{"compound": "NbWTe4", "space_group": "P-6m2", "method": "rev-vdW-DF2", "unit-cell edge length a [Å]": 3.600}